First-principles data

At the HSE06 on r2SCAN geometries level, an In atom (bonded to 5 O and 1 H; to 6 O without the defect; 2.07 Å from the defect) at an O vacancy holding one H (charge +1; as H on metal; the missing O was bonded to 1 In, 2 Ga and 1 Zn; nearest metals Ga at 1.8 Å, Zn at 2.2 Å, In at 2.4 Å, Ga at 3.1 Å and Zn at 3.5 Å) in amorphous indium gallium zinc oxide with an atomic ratio of In:Ga:Zn = 2:3:1 (remark: such values missed their lab check, which had only other elements; a learned potential made the glass; includes a lasting rearrangement of the glass) shows a ¹¹⁵In C_Q of 227 MHz.

According to r²SCAN, an In atom (bonded to 5 O; 3.17 Å from the defect) at interstitial H (charge -1; as a hydroxyl; nearest metals Zn at 2.2 Å, Zn at 2.4 Å, In at 2.5 Å, Zn at 2.7 Å and In at 2.7 Å) in amorphous In-Ga-Zn oxide (In:Ga:Zn = 5:1:6) (remark: such values missed their lab check, which had only other elements; a learned potential made the glass; it may ionize in a larger cell; metals trap two of the electrons, and in HSE06 such forms are almost never as stable as charge +1) has a ¹¹⁵In C_Q of -232 MHz and an EFG tensor asymmetry of 0.81.

According to r²SCAN, an In atom (bonded to 6 O; 3.90 Å from the defect) at interstitial H (charge -1; as H on metal; nearest metals Zn at 1.7 Å, In at 1.9 Å, Zn at 2.2 Å, In at 2.5 Å and Zn at 2.9 Å) in amorphous In-Zn oxide (In:Zn = 1:3) (remark: such values missed their lab check, which had only other elements; a learned potential made the glass; usually not the lowest form at this charge) has a ¹¹⁵In C_Q of -213 MHz and an EFG tensor asymmetry of 0.64.

According to r²SCAN, an In atom (bonded to 6 O; 3.07 Å from the defect) at an O vacancy with one H 2.2 Å away (charge -1; as H on metal; the missing O was bonded to 2 In and 1 Zn; the metals nearest to the vacant site are In at 1.6 Å, Zn at 1.7 Å, In at 2.4 Å, Ga at 3.3 Å and In at 3.5 Å) in amorphous indium gallium zinc oxide with an atomic ratio of In:Ga:Zn = 3:1:1 (remark: such values missed their lab check, which had only other elements; a learned potential made the glass; it may ionize in a larger cell; metals trap two of the electrons, and in HSE06 such forms are almost never as stable as charge +1) has a ¹¹⁵In C_Q of 199 MHz and an EFG tensor asymmetry of 0.27.

According to LAK on r2SCAN geometries, an In atom (bonded to 5 O at 2.11 to 2.21 Å) in non-crystalline In-Zn oxide of metal composition In:Zn = 5:1 (sample 7, generated by quenching, no defect introduced) (remark: such values missed their lab check, which had only other elements; a learned potential made the glass) has a ¹¹⁵In C_Q of -126 MHz.

At the HSE06 on r2SCAN geometries level, an In atom (neighbours O at 2.13, 2.15, 2.19 and 2.20 Å; H at 1.74 Å; nearest metal Zn at 3.15 Å; 1.74 Å from the defect) at an O vacancy holding two H (charge 0; as two H on metals; the missing O was bonded to 1 In and 2 Zn; nearest metals Zn at 2.0 Å, In at 2.1 Å, Zn at 2.3 Å, In at 3.4 Å and In at 3.4 Å) in non-crystalline In-Zn oxide of metal composition In:Zn = 2:1 (remark: such values missed their lab check, which had only other elements; a learned potential made the glass) shows a ¹¹⁵In C_Q of -273 MHz and an EFG tensor asymmetry of 0.38.

According to r²SCAN, an In atom (bonded to 6 O; to 5 O without the defect; 3.04 Å from the defect) at an O vacancy with one H 3.1 Å away (charge -1; as H on metal; the missing O was bonded to 4 In; the metals nearest to the vacant site are In at 1.7 Å, In at 1.9 Å, In at 2.2 Å, In at 3.1 Å and In at 3.7 Å) in amorphous In-Ga-Zn oxide (In:Ga:Zn = 10:1:1) (remark: such values missed their lab check, which had only other elements; a learned potential made the glass; it may ionize in a larger cell; metals trap two of the electrons, and in HSE06 such forms are almost never as stable as charge +1) has a ¹¹⁵In C_Q of -271 MHz and an EFG tensor asymmetry of 0.67.

According to r2SCAN with semicore states, an In atom (bonded to 6 O at 2.14 to 2.46 Å) in amorphous In-Ga-Zn oxide (In:Ga:Zn = 5:1:3) (defect-free, quenched sample 5) (remark: such values missed their lab check, which had only other elements; a learned potential made the glass) has a ¹¹⁵In C_Q of 168 MHz.

According to LAK on r2SCAN geometries, an In atom (bonded to 6 O; 3.46 Å from the defect) at an O vacancy (charge +2; the missing O was bonded to 4 In; nearest metals In at 2.1 Å, In at 2.1 Å, In at 2.6 Å, In at 3.0 Å and In at 3.5 Å) in In$_2$O$_3$ with an amorphous structure (remark: such values missed their lab check, which had only other elements; a learned potential made the glass) has a ¹¹⁵In C_Q of 327 MHz.

At the r²SCAN level, an In atom (bonded to 5 O; 2.62 Å from the defect) (the lower in coupling of 2 such) at interstitial H (charge +1; as a hydroxyl; nearest metals In at 2.6 Å, In at 2.6 Å, In at 2.6 Å, Zn at 2.7 Å and Zn at 3.0 Å) in amorphous InGaZnO4 (cooled at 3 K/ps) (remark: such values missed their lab check, which had only other elements; a learned potential made the glass) shows a ¹¹⁵In C_Q of -216 MHz and an EFG tensor asymmetry of 0.47.

At the HSE06 on r2SCAN geometries level, an In atom (bonded to 4 O; to 6 O without the defect; 2.64 Å from the defect) at an O vacancy (charge +2; the missing O was bonded to 3 In and 1 Zn; nearest metals Zn at 2.1 Å, In at 2.2 Å, In at 2.4 Å, In at 2.6 Å and In at 3.5 Å) in amorphous indium gallium zinc oxide with an atomic ratio of In:Ga:Zn = 2:1:3 (remark: such values missed their lab check, which had only other elements; a learned potential made the glass; includes a lasting rearrangement of the glass) shows a ¹¹⁵In C_Q of -138 MHz.

According to HSE06 on r2SCAN geometries, an In atom (bonded to 6 O; 2.97 Å from the defect) at an O vacancy holding one H (charge -1; as H on metal; the missing O was bonded to 3 Ga; nearest metals Ga at 2.0 Å, Ga at 2.0 Å, Ga at 2.6 Å, In at 3.2 Å and Ga at 3.3 Å) in amorphous In-Ga oxide (In:Ga = 1:2) (remark: such values missed their lab check, which had only other elements; a learned potential made the glass; metals trap two of the electrons, and in HSE06 such forms are almost never as stable as charge +1) has a ¹¹⁵In C_Q of -369 MHz.

According to HSE06 on r2SCAN geometries, an In atom (bonded to 6 O; to 5 O without the defect; 2.67 Å from the defect) at an O vacancy holding two H (charge +2; as one H on metal and a hydroxyl; the missing O was bonded to 2 In and 2 Ga; nearest metals Ga at 2.0 Å, In at 2.3 Å, Ga at 2.3 Å, In at 3.0 Å and In at 3.3 Å) in non-crystalline In-Ga oxide of metal composition In:Ga = 1:1 (remark: such values missed their lab check, which had only other elements; a learned potential made the glass) has a ¹¹⁵In C_Q of -366 MHz.

According to LAK on r2SCAN geometries, an In atom (bonded to 5 O; 3.57 Å from the defect) at an O vacancy holding one H (charge +1; as H on metal; the missing O was bonded to 2 In and 1 Ga; nearest metals Ga at 2.0 Å, In at 2.1 Å, In at 2.2 Å, In at 3.4 Å and In at 3.6 Å) in non-crystalline In-Ga oxide of metal composition In:Ga = 2:1 (remark: such values missed their lab check, which had only other elements; a learned potential made the glass; includes a lasting rearrangement of the glass) has a ¹¹⁵In C_Q of -270 MHz.

At the r²SCAN level, an In atom (bonded to 6 O; 3.76 Å from the defect) at interstitial H (charge +1; as a hydroxyl; nearest metals Ga at 2.3 Å, Ga at 2.5 Å, In at 2.5 Å, Ga at 2.6 Å and Ga at 3.0 Å) in non-crystalline In-Ga oxide of metal composition In:Ga = 1:5 (remark: such values missed their lab check, which had only other elements; a learned potential made the glass) shows a ¹¹⁵In C_Q of 165 MHz and an EFG tensor asymmetry of 0.38.

According to r²SCAN, an In atom (bonded to 6 O; to 5 O without the defect; 2.98 Å from the defect) at interstitial H (charge -1; as a hydroxyl; nearest metals Zn at 2.3 Å, Zn at 2.4 Å, Ga at 2.6 Å, Zn at 2.6 Å and In at 3.0 Å) in amorphous indium gallium zinc oxide with an atomic ratio of In:Ga:Zn = 1:3:6 (remark: such values missed their lab check, which had only other elements; a learned potential made the glass; metals trap two of the electrons, and in HSE06 such forms are almost never as stable as charge +1; includes a lasting rearrangement of the glass; the sign means little, as η is near 1) has a ¹¹⁵In C_Q of 258 MHz and an EFG tensor asymmetry of 0.99.

At the LAK on r2SCAN geometries level, an In atom (bonded to 5 O; to 6 O without the defect; 2.63 Å from the defect) at an O vacancy (charge +2; the missing O was bonded to 4 In; nearest metals In at 2.3 Å, In at 2.5 Å, In at 2.6 Å, In at 2.9 Å and In at 3.2 Å) in amorphous indium gallium zinc oxide with an atomic ratio of In:Ga:Zn = 3:2:1 (remark: such values missed their lab check, which had only other elements; a learned potential made the glass) shows a ¹¹⁵In C_Q of 305 MHz.

According to HSE06 on r2SCAN geometries, an In atom (bonded to 5 O; 3.82 Å from the defect) at an O vacancy (charge 0; the missing O was bonded to 4 In; nearest metals In at 1.7 Å, In at 2.2 Å, In at 2.4 Å, In at 2.8 Å and In at 3.3 Å) in non-crystalline In-Ga oxide of metal composition In:Ga = 3:1 (remark: such values missed their lab check, which had only other elements; a learned potential made the glass; it may ionize in a larger cell) has a ¹¹⁵In C_Q of 382 MHz.

At the LAK on r2SCAN geometries level, an In atom (bonded to 6 O at 2.07 to 2.39 Å) in amorphous In-Zn oxide (In:Zn = 1:1) (defect-free, quenched sample 7) (remark: such values missed their lab check, which had only other elements; a learned potential made the glass) shows a ¹¹⁵In C_Q of 170 MHz.

At the LAK on r2SCAN geometries level, an In atom (bonded to 5 O and 1 H; to 6 O without the defect; 1.90 Å from the defect) at an O vacancy with one H 3.6 Å away (charge -1; as H on metal; the missing O was bonded to 3 In and 1 Ga; the metals nearest to the vacant site are Zn at 1.5 Å, Ga at 1.6 Å, In at 2.5 Å, Zn at 2.8 Å and Zn at 3.5 Å) in amorphous indium gallium zinc oxide with an atomic ratio of In:Ga:Zn = 3:1:2 (remark: such values missed their lab check, which had only other elements; a learned potential made the glass; it may ionize in a larger cell; metals trap two of the electrons, and in HSE06 such forms are almost never as stable as charge +1) shows a ¹¹⁵In C_Q of 256 MHz.

According to HSE06 on r2SCAN geometries, an In atom (bonded to 5 O; 2.63 Å from the defect) at interstitial H (charge -1; as a hydroxyl; nearest metals Zn at 2.3 Å, In at 2.6 Å, In at 2.6 Å, Zn at 2.9 Å and In at 3.0 Å) in amorphous indium gallium zinc oxide with an atomic ratio of In:Ga:Zn = 4:1:1 (remark: such values missed their lab check, which had only other elements; a learned potential made the glass; it may ionize in a larger cell; metals trap two of the electrons, and in HSE06 such forms are almost never as stable as charge +1) has a ¹¹⁵In C_Q of 360 MHz.

According to HSE06 on r2SCAN geometries, an In atom (with a share of the trapped electrons; neighbours O at 2.28, 2.30, 2.31 and 2.40 Å; nearest metal Ga at 2.81 Å; 3.18 Å from the defect) at interstitial H (charge -1; as a hydroxyl; nearest metals Zn at 2.7 Å, Ga at 2.7 Å, Ga at 2.9 Å, In at 2.9 Å and Ga at 3.2 Å) in amorphous indium gallium zinc oxide with an atomic ratio of In:Ga:Zn = 1:3:2 (remark: such values missed their lab check, which had only other elements; a learned potential made the glass; metals trap two of the electrons, and in HSE06 such forms are almost never as stable as charge +1) has a ¹¹⁵In C_Q of -176 MHz and an EFG tensor asymmetry of 0.18.

According to r2SCAN with semicore states, an In atom (bonded to 5 O at 2.06 to 2.20 Å) in amorphous indium gallium zinc oxide with an atomic ratio of In:Ga:Zn = 1:4:1 (sample 3, generated by quenching, no defect introduced) (remark: such values missed their lab check, which had only other elements; a learned potential made the glass) has a ¹¹⁵In C_Q of 315 MHz.

According to HSE06 on r2SCAN geometries, an In atom (bonded to 5 O; 2.61 Å from the defect) at an O vacancy with one H 2.6 Å away (charge -1; as H on metal; the missing O was bonded to 3 In; the metals nearest to the vacant site are In at 1.7 Å, In at 1.8 Å, In at 2.3 Å, In at 3.1 Å and Ga at 3.4 Å) in amorphous indium gallium zinc oxide with an atomic ratio of In:Ga:Zn = 2:1:1 (remark: such values missed their lab check, which had only other elements; a learned potential made the glass; it may ionize in a larger cell; metals trap two of the electrons, and in HSE06 such forms are almost never as stable as charge +1) has a ¹¹⁵In C_Q of -257 MHz.